Computed values

Q: What does LDA give for CuAl2 (P-3m1)?
A: The electronic DOS in a window of about ±0.2 eV centered on the Fermi energy is 0.300 states/eV per atom.

Task: estimate the TPSS result for HfZrCSi (R3m) (on the lattice of HfTaCSi).
Answer: electronic DOS in a window of about ±0.2 eV centered on the Fermi energy 0.309 states/eV per atom and average v_F 6.168 10⁵ m/s

Q: What does PBEsol give for Ni3Co3W2 (R32) (+1.5% biaxial strain in the (0001) plane)?
A: The electronic DOS in a window of about ±0.2 eV centered on the Fermi energy is 0.794 states/eV per atom, the energy relative to the unstrained structure is 7.020 meV atom⁻¹ and the mean in-plane stress σ_∥ (positive = tensile) is 6.433 GPa.

Task: estimate the PBEsol result for hcp Fe (+3% uniaxial strain along [1-100], other dimensions held).
Answer: electronic DOS in a window of about ±0.2 eV centered on the Fermi energy 1.216 states/eV per atom, average v_F 3.574 10⁵ m/s, energy relative to the unstrained structure 15.79 meV atom⁻¹ and longitudinal stress in uniaxial tension (+) or compression (−) 16.30 GPa

Q: What does r2SCAN give for TaCu (P21/m) (on the lattice of TaRh)?
A: The electronic DOS in a window of about ±0.2 eV centered on the Fermi energy is 0.821 states/eV per atom, the average v_F is 3.758 10⁵ m/s, the polycrystalline shear modulus in the Voigt-Reuss-Hill approximation is 38.80 GPa, the VRH Young's modulus is 106.7 GPa, the Voigt-Reuss-Hill Poisson ratio ν_VRH is 0.375 and the polycrystalline P-wave velocity is 3.882 km/s.

Task: estimate the PBEsol result for Ti5Nb4Al (P4/mmm) (on the lattice of Ti5W4Al).
Answer: electronic DOS in a window of about ±0.2 eV centered on the Fermi energy 1.500 states/eV per atom

Task: estimate the HLE17 result for InPd3Mg4 (P4/mmm).
Answer: electronic DOS in a window of about ±0.2 eV centered on the Fermi energy 0.310 states/eV per atom

Q: What does HSEsol give for ZnMgSc6O2 (Fm-3m) (+1.6% biaxial strain in the (110) plane, other dimensions held)?
A: The electronic DOS in a window of about ±0.2 eV centered on the Fermi energy is 0.410 states/eV per atom, the energy relative to the unstrained structure is 6.869 meV atom⁻¹ and the mean in-plane stress σ_∥ (positive = tensile) is 3.930 GPa.

Q: What does HSE06 give for Ag2PtMg3 (P4/mmm)?
A: The electronic DOS in a window of about ±0.2 eV centered on the Fermi energy is 0.256 states/eV per atom.

Q: What does r2SCAN give for Al2CrV3C2 (P3m1)?
A: The electronic DOS in a window of about ±0.2 eV centered on the Fermi energy is 0.564 states/eV per atom.

Q: What does r2SCAN give for fluorite-type AmO2 (+2.25% biaxial strain in the (001) plane, other dimensions held) (remark: doubtful)?
A: The electronic DOS in a window of about ±0.2 eV centered on the Fermi energy is 0.739 states/eV per atom, the average v_F is 2.362 10⁵ m/s and the spin polarization around the Fermi energy is 100 %.

Q: What does LDA give for YPd5Al2 (I4/mmm)?
A: The electronic DOS in a window of about ±0.2 eV centered on the Fermi energy is 0.272 states/eV per atom.